formula  symmetry  system  experimental value  functional  result
dimanganese trioxide  R3̄  -  Mn2O3 (ζ, perovskite, P-1): band gap 0.45 eV (direct)  r²SCAN+U  computed bandgap energy 0.18 eV
Mg₃Ti₃O₈  C2/m  -  -  r²SCAN+U  atomic volume 10.9 Å³ per atom
HgNiTi2O6  R-3  start: HSE06  -  spin-polarised G0W0 from HSE06  energy of the lowest unoccupied d state relative to the CBM (G0W0 on HSE06) 0.26 eV
Fe₂ScSbS₅  P2₁/m  -  -  r²SCAN+rVV10  computed smallest direct gap 0.55 eV
MgFe₂Si₄O₁₂  P1̄  -  -  r²SCAN+U+rVV10  atomic volume 11.7 Å³ per atom
Sr2CoSe4  Pc  -  -  r²SCAN  max. atomic moment 2.24 μ_B; μ0M 0.05 T; absolute DOS spin polarization at EF 100 %; energy gain of the FM state over the most stable alternative spin configuration -16 meV per magnetic atom
Mn₄OsIr₂Ga  I4̄m2  -  -  r²SCAN, by a search for non-collinear orders  total magnetization from a noncollinear calculation 0.00 μB per formula unit
CaLaCuMnO₆  Pc  -  -  HSE  computed smallest direct gap 1.91 eV